O dangling bond (backed by one Si) with added H near the interface of SiO2 on Si(001) under 1.5% biaxial compression, 5.4 Å into the a-SiO₂ from interface 1 by DFT-HSE06 (remark: one site in one model; shallow levels aren't counted; a lower structure may be missing) -> stable charge q for E_V ≤ E_F ≤ E_C of Si 0.00 e
interstitial sodium near the Si₄O₅N₂/Si(001) heterointerface, 1.4 Å into the amorphous Si4O5N2 from interface 2, bonded to 6 O at charge +1 by DFT-HSE06 (remark: one site in one model; shallow levels aren't counted) -> stable charge q for E_V ≤ E_F ≤ E_C of Si 1 e
an O vacancy near the interface of HfSiO4 on Si(001), 5.6 Å into the amorphous HfSiO4 from interface 1, the upper (001) face of Si against HfSiO4, at a site bonded to 1 Hf + 1 Si by DFT-HSE06 (remark: one site in one model; shallow levels aren't counted) -> stable charge q for E_V ≤ E_F ≤ E_C of Si 0.00 e